First-principles data

- gas-phase reaction Ru(tBu-amd)2(CO)2 + H2 → RuH(tBu-amd)(CO)2 + HtBu-amd, tBu-amd: N,N'-di-tert-butylacetamidinato: transition-state theory on ωB97M-V//PBE0-D3(BJ) (remark: not checked against measurements; oxidative addition wasn't searched) log10 of the pseudo-first-order rate coefficient (s⁻¹) at 200 °C under 100 Pa of the co-reactant -12.5, log10 of the pseudo-first-order rate coefficient (s⁻¹) at 300 °C under 100 Pa of the co-reactant -9.6, log10 of the pseudo-first-order rate coefficient (s⁻¹) at 400 °C under 100 Pa of the co-reactant -7.6
- the gas-phase reaction ReO3Me + HF → ReO3F + CH4: transition-state theory on ωB97M-V//PBE0-D3(BJ) (remark: not checked against measurements; the barrier from the reactants' complex may be much higher) log10 of the pseudo-first-order rate coefficient (s⁻¹) at 200 °C under 100 Pa of the co-reactant -12.9, log10 of the pseudo-first-order rate coefficient (s⁻¹) at 300 °C under 100 Pa of the co-reactant -10.2, log10 of the pseudo-first-order rate coefficient (s⁻¹) at 400 °C under 100 Pa of the co-reactant -8.3
- gas-phase reaction Zr(OiPr)4 + H2S → Zr(OiPr)3(SH) + iPrOH: transition-state theory on ωB97M(2)//PBE0-D3(BJ) (remark: not checked against measurements; the saddle lies below the separated products; the barrier from the reactants' complex may be much higher) log10 of the pseudo-first-order rate coefficient (s⁻¹) at 200 °C under 100 Pa of the co-reactant -0.7, log10 of the pseudo-first-order rate coefficient (s⁻¹) at 300 °C under 100 Pa of the co-reactant -0.4, log10 of the pseudo-first-order rate coefficient (s⁻¹) at 400 °C under 100 Pa of the co-reactant -0.2
- gas-phase reaction Ir(EtCp)(CO)2 + H2 → IrH(CO)2 + EtCpH: transition-state theory on ωB97M(2)//PBE0-D3(BJ) (remark: not checked against measurements; the saddle lies below the separated products; oxidative addition wasn't searched) log10 of the pseudo-first-order rate coefficient (s⁻¹) at 200 °C under 100 Pa of the co-reactant -15.9, log10 of the pseudo-first-order rate coefficient (s⁻¹) at 300 °C under 100 Pa of the co-reactant -11.6, log10 of the pseudo-first-order rate coefficient (s⁻¹) at 400 °C under 100 Pa of the co-reactant -9.3